Computed values

At the HSE06 level, Cl incorporated on the O sublattice complexed with Ga incorporated on the Zr sublattice (ClO–GaZr) in m-ZrO2 (in its lowest form at each charge) (remark: not checked against measurements) shows a lowest principal value of the defect elastic dipole, q = -2, Fermi energy at the valence-band maximum (expansion positive) of 4.8 eV, a P2 (principal elastic dipole components ordered P1 ≤ P2 ≤ P3, positive = expansive), q = -2, EF = E_VBM of 12.6 eV and a maximum eigenvalue of the elastic dipole tensor Pij for q = -2 and EF = E_VBM (positive = expansive) of 14.9 eV.
At the DD-r2SCAN level, La incorporated on the Hf sublattice complexed with Si incorporated on the Hf sublattice (LaHf–SiHf) in o-HfO2 (space group Pca21) (in its lowest form at each charge) (remark: not checked against measurements) shows a lowest principal value of the defect elastic dipole, q = -1, Fermi energy at the valence-band maximum (expansion positive) of 17.9 eV, a P2 (principal elastic dipole components ordered P1 ≤ P2 ≤ P3, positive = expansive), q = -1, EF = E_VBM of 23.4 eV and a maximum eigenvalue of the elastic dipole tensor Pij for q = -1 and EF = E_VBM (positive = expansive) of 28.3 eV.
According to r2SCAN, a C-on-Si antisite complexed with Sc incorporated on the Si sublattice (CSi–ScSi) in 4H-SiC (space group P63mc) (in its lowest form at each charge) (remark: not checked against measurements) has a lowest principal value of the defect elastic dipole, q = -1, Fermi energy at the valence-band maximum (expansion positive) of -3.1 eV, a P2 (principal elastic dipole components ordered P1 ≤ P2 ≤ P3, positive = expansive), q = -1, EF = E_VBM of -1.7 eV and a maximum eigenvalue of the elastic dipole tensor Pij for q = -1 and EF = E_VBM (positive = expansive) of 4.0 eV.
At the r2SCAN level, Mg on Ga's site next to Sn on Ga's site in β-Ga2O3 (space group C2/m) (in its lowest form at each charge) (remark: not checked against measurements) shows an algebraically smallest eigenvalue of Pij, the elastic dipole tensor, in the 0 charge state (positive if the crystal expands) of 8.7 eV, a P2 (q = 0), elastic dipole tensor eigenvalue with P1 ≤ P2 ≤ P3 (positive for expansion) of 10.2 eV and a highest principal component of the elastic dipole tensor, P_max (charge state 0, positive for expansion of the host) of 11.1 eV.
According to HSE06, vanadium incorporated on the Al sublattice in AlN (in its lowest form at each charge) (remark: not checked against measurements) has a lowest principal value of the defect elastic dipole, q = +2, Fermi energy at the valence-band maximum (expansion positive) of -4.5 eV, a P2 (principal elastic dipole components ordered P1 ≤ P2 ≤ P3, positive = expansive), q = +2, EF = E_VBM of -4.5 eV and a maximum eigenvalue of the elastic dipole tensor Pij for q = +2 and EF = E_VBM (positive = expansive) of 11.3 eV.
According to r2SCAN, Mg on Ga's site next to Si on Ga's site in zinc-blende GaAs (space group F-43m) (in its lowest form at each charge) has an algebraically smallest eigenvalue of Pij, the elastic dipole tensor, in the 0 charge state (positive if the crystal expands) of 1.4 eV, a P2 (q = 0), elastic dipole tensor eigenvalue with P1 ≤ P2 ≤ P3 (positive for expansion) of 1.7 eV and a highest principal component of the elastic dipole tensor, P_max (charge state 0, positive for expansion of the host) of 2.1 eV.
At the HSE06 level, Co on Sn's site in rutile SnO2 (space group P42/mnm) (in its lowest form at each charge) (remark: the supercell may bias an open shell's anisotropy; not checked against measurements) shows a lowest principal value of the defect elastic dipole, q = -1, Fermi energy at the valence-band maximum (expansion positive) of -6.0 eV, a P2 (principal elastic dipole components ordered P1 ≤ P2 ≤ P3, positive = expansive), q = -1, EF = E_VBM of -5.2 eV and a maximum eigenvalue of the elastic dipole tensor Pij for q = -1 and EF = E_VBM (positive = expansive) of -4.0 eV.
According to HSE06, N incorporated on the O sublattice complexed with Si incorporated on the Al sublattice (NO–SiAl) in theta-Al2O3 (in its lowest form at each charge) (remark: the supercell may bias an open shell's anisotropy; not checked against measurements) has a lowest principal value of the defect elastic dipole, q = +1, Fermi energy at the valence-band maximum (expansion positive) of -4.3 eV, a P2 (principal elastic dipole components ordered P1 ≤ P2 ≤ P3, positive = expansive), q = +1, EF = E_VBM of 2.2 eV and a maximum eigenvalue of the elastic dipole tensor Pij for q = +1 and EF = E_VBM (positive = expansive) of 2.5 eV.
At the r2SCAN level, Mg incorporated on the Si sublattice complexed with Mg incorporated on the Si sublattice (MgSi–MgSi) in alpha-quartz SiO2 (in its lowest form at each charge) (remark: depends on the cell's size; not checked against measurements) shows an algebraically smallest eigenvalue of Pij, the elastic dipole tensor, in the 0 charge state (positive if the crystal expands) of -3.4 eV, a P2 (q = 0), elastic dipole tensor eigenvalue with P1 ≤ P2 ≤ P3 (positive for expansion) of 5.5 eV and a highest principal component of the elastic dipole tensor, P_max (charge state 0, positive for expansion of the host) of 11.4 eV.
According to HSE06, Sb on a lattice site complexed with the N interstitial (Sb(Si)–N(i)) in Si (in its lowest form at each charge) has a lowest principal value of the defect elastic dipole, q = +2, Fermi energy at the valence-band maximum (expansion positive) of 0.0 eV, a P2 (principal elastic dipole components ordered P1 ≤ P2 ≤ P3, positive = expansive), q = +2, EF = E_VBM of 13.3 eV and a maximum eigenvalue of the elastic dipole tensor Pij for q = +2 and EF = E_VBM (positive = expansive) of 20.9 eV.
According to DD-r2SCAN, F on N's site next to Ge on Ga's site in wurtzite GaN (space group P63mc) (in its lowest form at each charge) (remark: not checked against measurements) has a lowest principal value of the defect elastic dipole, q = +1, Fermi energy at the valence-band maximum (expansion positive) of 2.6 eV, a P2 (principal elastic dipole components ordered P1 ≤ P2 ≤ P3, positive = expansive), q = +1, EF = E_VBM of 5.7 eV and a maximum eigenvalue of the elastic dipole tensor Pij for q = +1 and EF = E_VBM (positive = expansive) of 13.2 eV.
At the r2SCAN level, La incorporated on the Hf sublattice complexed with an O-site vacancy (LaHf–VO) in hafnon (HfSiO4) (in its lowest form at each charge) (remark: not checked against measurements) shows a lowest principal value of the defect elastic dipole, q = +1, Fermi energy at the valence-band maximum (expansion positive) of 16.0 eV, a P2 (principal elastic dipole components ordered P1 ≤ P2 ≤ P3, positive = expansive), q = +1, EF = E_VBM of 17.2 eV and a maximum eigenvalue of the elastic dipole tensor Pij for q = +1 and EF = E_VBM (positive = expansive) of 29.2 eV.
At the HSE06 level, N on a lattice site complexed with S on a lattice site (NGe–SGe) in Ge (in its lowest form at each charge) shows a lowest principal value of the defect elastic dipole, q = +1, Fermi energy at the valence-band maximum (expansion positive) of -16.6 eV, a P2 (principal elastic dipole components ordered P1 ≤ P2 ≤ P3, positive = expansive), q = +1, EF = E_VBM of -16.6 eV and a maximum eigenvalue of the elastic dipole tensor Pij for q = +1 and EF = E_VBM (positive = expansive) of 6.8 eV.
According to r2SCAN, Cl incorporated on the O sublattice complexed with an O-site vacancy (ClO–VO) in quartz-type GeO2 (in the lowest form on its migration path) (remark: the pair may not be bound; a rival form or path lies close; depends on the cell's size; not checked against measurements) has a lowest principal value of the defect elastic dipole, q = +3, Fermi energy at the valence-band maximum (expansion positive) of -9.2 eV, a P2 (principal elastic dipole components ordered P1 ≤ P2 ≤ P3, positive = expansive), q = +3, EF = E_VBM of 4.6 eV and a maximum eigenvalue of the elastic dipole tensor Pij for q = +3 and EF = E_VBM (positive = expansive) of 6.0 eV.
At the HSE06 level, Na incorporated on the Mg sublattice complexed with Ti incorporated on the Mg sublattice (NaMg–TiMg) in MgO (in its lowest form at each charge) (remark: not checked against measurements) shows a lowest principal value of the defect elastic dipole, q = +1, Fermi energy at the valence-band maximum (expansion positive) of 4.3 eV, a P2 (principal elastic dipole components ordered P1 ≤ P2 ≤ P3, positive = expansive), q = +1, EF = E_VBM of 6.2 eV and a maximum eigenvalue of the elastic dipole tensor Pij for q = +1 and EF = E_VBM (positive = expansive) of 6.5 eV.